When Ti$_{6}$Cd$_{2}$Cu in Fmmm, No. 69 is calculated with r²SCAN, the average distance between Cu and its 12 nearest neighbours is 2.921 Å. We ran GGA-PBEsol on Cu3Au2Sn in C2/m (remark: doubtful: the cells may differ in a second way, such as a distortion that only some of them made, so their differences needn't come from the stated change) and found that its average distance between Cu and its 12 nearest neighbours is 2.744 Å and its average distance between Au and its 12 nearest neighbours is 2.845 Å.